Calculated properties

With DD-PBE0 on HSE06 geometries, we obtain for a nearest-neighbor Ca_Al–Y_Al pair in AlN (aluminum nitride) (charge +1, spin 1, about Cs symmetry, nucleus: Al with 4 N at 1.86 to 1.90 Å, 1.9 Å from the atom with the most spin, mean of 2 alike) (remark: the isotropic part lacks core polarization) a ²⁷Al Fermi contact coupling A_iso of -13.5 MHz and a b(²⁷Al) = (A_∥ − A_iso)/2 of 0.46 MHz.
With r2SCAN on HSE06 geometries, we obtain for the point defect Sc_Al in α-Al2O3 (R-3c, No. 167) (charge +1, spin 1/2, about C1 symmetry, nucleus: Al with 6 O at 1.82 to 1.99 Å, 1.86 Å from the atom with the most spin) (remark: the isotropic part lacks core polarization) a ²⁷Al Fermi contact coupling A_iso of -19.7 MHz and a b(²⁷Al) = (A_∥ − A_iso)/2 of 0.49 MHz.